Computed values

Q: What does DFT-r2SCAN give for the 119Sn Mössbauer parameters of cubic Ba$_3$Rh$_4$Sn$_4$ (I-43m, #217)?
A: The Sn IS vs. CaSnO$_3$ or SnO$_2$ is 1.92 mm/s, the quadrupolar splitting for Sn is 1.14 mm/s, the principal component of the electric field gradient at the tin site is -13.8 ×10²¹ V/m² and the electric field gradient asymmetry η at the tin nucleus is 0.00.

Q: What does DFT-r2SCAN give for the 119Sn Mössbauer spectrum of Zr2Pd9Sn (P4/mmm)?
A: The Sn IS vs. CaSnO$_3$ or SnO$_2$ is 1.72 mm/s, the quadrupolar splitting for Sn is -0.12 mm/s, the principal component of the electric field gradient at the tin site is 1.40 ×10²¹ V/m² and the electric field gradient asymmetry η at the tin nucleus is 0.00.

Q: What does DFT-r2SCAN give for the 119Sn Mössbauer parameters of orthorhombic MnSn$_2$S$_4$ (Cmmm, #65)?
A: The Sn IS vs. CaSnO$_3$ or SnO$_2$ is 2.77 mm/s, the quadrupolar splitting for Sn is 0.63 mm/s, the principal component of the electric field gradient at the tin site is -7.57 ×10²¹ V/m² and the electric field gradient asymmetry η at the tin nucleus is 0.08.

Task: estimate the r²SCAN+rVV10 result for the 119Sn Mössbauer spectrum of Ag12SnTe7 (R-3).
Answer: Sn IS vs. CaSnO$_3$ or SnO$_2$ 3.41 mm/s, quadrupolar splitting for Sn 0.03 mm/s, principal component of the electric field gradient at the tin site -0.37 ×10²¹ V/m² and electric field gradient asymmetry η at the tin nucleus 0.00

Q: What does DFT-r2SCAN give for the 119Sn Mössbauer parameters of orthorhombic Ti$_2$Zn$_5$Sn (Pbam, #55)?
A: The Sn IS vs. CaSnO$_3$ or SnO$_2$ is 1.80 mm/s, the quadrupolar splitting for Sn is -1.70 mm/s, the principal component of the electric field gradient at the tin site is 20.5 ×10²¹ V/m² and the electric field gradient asymmetry η at the tin nucleus is 0.12.

Task: estimate the DFT-r2SCAN result for the 119Sn Mössbauer spectrum of Ag12Al3Sn (P4/mmm).
Answer: Sn IS vs. CaSnO$_3$ or SnO$_2$ 2.11 mm/s

Q: What does DFT-r2SCAN give for the 119Sn Mössbauer parameters of cubic TiIrCuSn (F-43m, #216)?
A: The Sn IS vs. CaSnO$_3$ or SnO$_2$ is 1.12 mm/s and the quadrupolar splitting for Sn is 0.00 mm/s.

Q: What does r²SCAN+rVV10 give for the 119Sn Mössbauer spectrum of Sn(BF4)2 (C2/m)?
A: The Sn IS vs. CaSnO$_3$ or SnO$_2$ is 4.81 mm/s, the quadrupolar splitting for Sn is 0.47 mm/s, the principal component of the electric field gradient at the tin site is -5.57 ×10²¹ V/m² and the electric field gradient asymmetry η at the tin nucleus is 0.38.

Task: estimate the DFT-r2SCAN result for the 119Sn Mössbauer parameters of tetragonal In$_3$Sn (P4/mmm, #123).
Answer: Sn IS vs. CaSnO$_3$ or SnO$_2$ 2.84 mm/s, quadrupolar splitting for Sn 0.20 mm/s, principal component of the electric field gradient at the tin site -2.38 ×10²¹ V/m² and electric field gradient asymmetry η at the tin nucleus 0.00

Q: What does DFT-r2SCAN give for the 119Sn Mössbauer parameters of tetragonal Zr$_2$Rh$_2$Sn (P4/mbm, #127)?
A: The Sn IS vs. CaSnO$_3$ or SnO$_2$ is 1.66 mm/s, the quadrupolar splitting for Sn is -0.90 mm/s, the principal component of the electric field gradient at the tin site is 10.8 ×10²¹ V/m² and the electric field gradient asymmetry η at the tin nucleus is 0.00.

Q: What does DFT-r2SCAN give for the 119Sn Mössbauer parameters of rhombohedral BaSnO$_3$ (R-3, #148)?
A: The Sn IS vs. CaSnO$_3$ or SnO$_2$ is 0.22 mm/s, the quadrupolar splitting for Sn is -0.05 mm/s, the principal component of the electric field gradient at the tin site is 0.58 ×10²¹ V/m² and the electric field gradient asymmetry η at the tin nucleus is 0.00.

Task: estimate the r²SCAN+rVV10 result for the 119Sn Mössbauer parameters of monoclinic BaAuSnTe$_3$ (P2$_1$/m, #11).
Answer: Sn IS vs. CaSnO$_3$ or SnO$_2$ 3.09 mm/s, quadrupolar splitting for Sn 0.28 mm/s, principal component of the electric field gradient at the tin site -3.24 ×10²¹ V/m² and electric field gradient asymmetry η at the tin nucleus 0.52

Task: estimate the DFT-r2SCAN result for the 119Sn Mössbauer parameters of tetragonal TaNb$_{14}$Sn (P4/mmm, #123).
Answer: Sn IS vs. CaSnO$_3$ or SnO$_2$ 1.43 mm/s, quadrupolar splitting for Sn 0.06 mm/s, principal component of the electric field gradient at the tin site -0.70 ×10²¹ V/m² and electric field gradient asymmetry η at the tin nucleus 0.00

Q: What does DFT-r2SCAN give for the 119Sn Mössbauer spectrum of CeNi5Sn (P63/mmc)?
A: The Sn IS vs. CaSnO$_3$ or SnO$_2$ is 1.58 mm/s, the quadrupolar splitting for Sn is 0.88 mm/s, the principal component of the electric field gradient at the tin site is -10.6 ×10²¹ V/m² and the electric field gradient asymmetry η at the tin nucleus is 0.00.

Q: What does DFT-r2SCAN give for the 119Sn Mössbauer parameters of hexagonal V$_4$SnC$_2$Sb (P-6m2, #187)?
A: The Sn IS vs. CaSnO$_3$ or SnO$_2$ is 2.02 mm/s, the quadrupolar splitting for Sn is 2.35 mm/s, the principal component of the electric field gradient at the tin site is -28.3 ×10²¹ V/m² and the electric field gradient asymmetry η at the tin nucleus is 0.00.

Q: What does DFT-r2SCAN give for the 119Sn Mössbauer spectrum of Mn2Pt5Sn (Pbam)?
A: The Sn IS vs. CaSnO$_3$ or SnO$_2$ is 1.24 mm/s, the quadrupolar splitting for Sn is -0.55 mm/s and the principal component of the electric field gradient at the tin site is 6.45 ×10²¹ V/m².

Q: What does DFT-r2SCAN give for the 119Sn Mössbauer spectrum of Cu2InSnS4 (I-42m)?
A: The Sn IS vs. CaSnO$_3$ or SnO$_2$ is 3.05 mm/s, the quadrupolar splitting for Sn is -0.14 mm/s, the principal component of the electric field gradient at the tin site is 1.68 ×10²¹ V/m² and the electric field gradient asymmetry η at the tin nucleus is 0.00.

Q: What does DFT-r2SCAN give for the 119Sn Mössbauer parameters of hexagonal Mg$_3$PdAl$_3$Sn$_2$ (P-62m, #189)?
A: The Sn IS vs. CaSnO$_3$ or SnO$_2$ is 1.90 mm/s, the quadrupolar splitting for Sn is -0.03 mm/s, the principal component of the electric field gradient at the tin site is 0.33 ×10²¹ V/m² and the electric field gradient asymmetry η at the tin nucleus is 0.00.

Task: estimate the DFT-r2SCAN result for the 119Sn Mössbauer parameters of monoclinic Y$_2$Pt$_6$Sn (C2/m, #12).
Answer: Sn IS vs. CaSnO$_3$ or SnO$_2$ 1.26 mm/s, quadrupolar splitting for Sn 1.15 mm/s, principal component of the electric field gradient at the tin site -13.9 ×10²¹ V/m² and electric field gradient asymmetry η at the tin nucleus 0.11

Q: What does DFT-r2SCAN give for the 119Sn Mössbauer parameters of triclinic Ag$_2$AuSn$_2$ (P-1, #2)?
A: The Sn IS vs. CaSnO$_3$ or SnO$_2$ is 2.35 mm/s, the quadrupolar splitting for Sn is 0.37 mm/s, the principal component of the electric field gradient at the tin site is -4.26 ×10²¹ V/m² and the electric field gradient asymmetry η at the tin nucleus is 0.49.

Q: What does DFT-r2SCAN give for the 119Sn Mössbauer parameters of hexagonal HoAuSn (P6$_3$mc, #186)?
A: The Sn IS vs. CaSnO$_3$ or SnO$_2$ is 1.67 mm/s, the quadrupolar splitting for Sn is -0.72 mm/s, the principal component of the electric field gradient at the tin site is 8.63 ×10²¹ V/m² and the electric field gradient asymmetry η at the tin nucleus is 0.00.

Task: estimate the DFT-r2SCAN result for the 119Sn Mössbauer parameters of tetragonal Cr$_2$Ni$_9$Sn (P4/mmm, #123).
Answer: Sn IS vs. CaSnO$_3$ or SnO$_2$ 1.38 mm/s, quadrupolar splitting for Sn -0.10 mm/s, principal component of the electric field gradient at the tin site 1.21 ×10²¹ V/m² and electric field gradient asymmetry η at the tin nucleus 0.00

Task: estimate the r²SCAN+rVV10 result for the 119Sn Mössbauer parameters of monoclinic CsPmSnS$_3$ (P2$_1$/m, #11).
Answer: Sn IS vs. CaSnO$_3$ or SnO$_2$ 2.80 mm/s, quadrupolar splitting for Sn 1.11 mm/s, principal component of the electric field gradient at the tin site -13.4 ×10²¹ V/m² and electric field gradient asymmetry η at the tin nucleus 0.01

Task: estimate the r²SCAN+rVV10 result for the 119Sn Mössbauer spectrum of Ag2ZnSnTe3S (Cm).
Answer: Sn IS vs. CaSnO$_3$ or SnO$_2$ 1.86 mm/s, quadrupolar splitting for Sn -0.32 mm/s, principal component of the electric field gradient at the tin site 3.48 ×10²¹ V/m² and electric field gradient asymmetry η at the tin nucleus 0.85

Q: What does DFT-r2SCAN give for the 119Sn Mössbauer spectrum of YV6Sn2Ge4 (P6/mmm)?
A: The Sn IS vs. CaSnO$_3$ or SnO$_2$ is 1.90 mm/s, the quadrupolar splitting for Sn is 2.02 mm/s, the principal component of the electric field gradient at the tin site is -24.4 ×10²¹ V/m² and the electric field gradient asymmetry η at the tin nucleus is 0.00.

Task: estimate the DFT-r2SCAN result for the 119Sn Mössbauer parameters of orthorhombic Li$_4$SnS$_4$.
Answer: Sn IS vs. CaSnO$_3$ or SnO$_2$ 1.25 mm/s, quadrupolar splitting for Sn -0.38 mm/s, principal component of the electric field gradient at the tin site 4.51 ×10²¹ V/m² and electric field gradient asymmetry η at the tin nucleus 0.17

Q: What does r²SCAN+rVV10 give for the 119Sn Mössbauer parameters of orthorhombic CsIn$_2$Sn$_2$Br$_7$ (Imm2, #44)?
A: The Sn IS vs. CaSnO$_3$ or SnO$_2$ is 3.76 mm/s, the quadrupolar splitting for Sn is 0.78 mm/s, the principal component of the electric field gradient at the tin site is -9.23 ×10²¹ V/m² and the electric field gradient asymmetry η at the tin nucleus is 0.30.

Q: What does DFT-r2SCAN give for the 119Sn Mössbauer parameters of tetragonal YMgSn$_2$ (P4/mmm, #123)?
A: The Sn IS vs. CaSnO$_3$ or SnO$_2$ is 2.22 mm/s, the quadrupolar splitting for Sn is 1.61 mm/s, the principal component of the electric field gradient at the tin site is -17.0 ×10²¹ V/m² and the electric field gradient asymmetry η at the tin nucleus is 0.95.

Q: What does DFT-r2SCAN give for the 119Sn Mössbauer parameters of trigonal Na$_2$SnTeO$_6$ (P-31c, #163)?
A: The Sn IS vs. CaSnO$_3$ or SnO$_2$ is 0.18 mm/s, the quadrupolar splitting for Sn is -0.40 mm/s, the principal component of the electric field gradient at the tin site is 4.85 ×10²¹ V/m² and the electric field gradient asymmetry η at the tin nucleus is 0.00.

Q: What does DFT-r2SCAN give for the 119Sn Mössbauer parameters of rhombohedral Mg$_6$In$_{12}$Sn (R-3m, #166)?
A: The Sn IS vs. CaSnO$_3$ or SnO$_2$ is 2.42 mm/s, the quadrupolar splitting for Sn is 0.97 mm/s, the principal component of the electric field gradient at the tin site is -11.7 ×10²¹ V/m² and the electric field gradient asymmetry η at the tin nucleus is 0.00.

Task: estimate the DFT-r2SCAN result for the 119Sn Mössbauer parameters of orthorhombic Mg$_3$CuSn (Pmma, #51).
Answer: Sn IS vs. CaSnO$_3$ or SnO$_2$ 2.34 mm/s, quadrupolar splitting for Sn -0.71 mm/s, principal component of the electric field gradient at the tin site 8.41 ×10²¹ V/m² and electric field gradient asymmetry η at the tin nucleus 0.30

Task: estimate the DFT-r2SCAN result for the 119Sn Mössbauer parameters of tetragonal Nb$_2$NiSn (P4/mmm, #123).
Answer: Sn IS vs. CaSnO$_3$ or SnO$_2$ 1.41 mm/s, quadrupolar splitting for Sn 1.00 mm/s, principal component of the electric field gradient at the tin site -12.1 ×10²¹ V/m² and electric field gradient asymmetry η at the tin nucleus 0.00